Simulation summary

## AuAlSiSe<sub>4</sub> (I-4)
HSE06 results
calculated band gap: 2.2 eV

## Hf2Pd (I4/mmm)
r²SCAN+rVV10 results
formation energy: -0.5 eV per atom